Calculated properties

At the SOGGA level, AgAu₆CdMn in No. 8 (remark: doubtful: it includes the strain energy of another functional's geometry) shows a mixing energy relative to MnAu₆Ag₂ and MnAu₆Cd₂ in the C2/m structure of -9.237 meV/atom.